First-principles data

At the r2SCAN level, a Ge vacancy near the HfO$_2$/Ge(001) interface (0.5 Å into the Ge from interface 1, the upper (001) face of Ge against HfO2, at a site bonded to 2 Ge + 2 O) (remark: one site in one model; includes a wider rearrangement of the stack; the same calculation in HSE06 missed its lab check) shows a transition level above valence band of Ge (0/-1) of 0.20 eV.